Computed values

## (11-20) scandium aluminate surface (R3c), 5.1 Å thick film
DFT (PBEsol) results
surface energy σ: 1.52 J/m²